r²SCAN gives Mo_Si at the (211) twin boundary in C11b WSi₂ (on the most open Si site of the GB, 1 solute/0.85 nm²) (remark: not checked against measurements) a segregation energy relative to a substitutional site in bulk WSi₂ (negative = favorable segregation) of -3.26 eV.